DFT results

## Ti2N2O in I4/mmm
r²SCAN results
remark: doubtful
mean electron mass: 0.31 electron masses

## rhombohedral In$_5$NP$_4$ in R3m, #160, +1.5% uniaxial strain along [0001]
SevenNet-0 (machine-learned potential) results
energy relative to the unstrained cell: 1.402 meV/atom
uniaxial stress, positive in tension: 1.239 GPa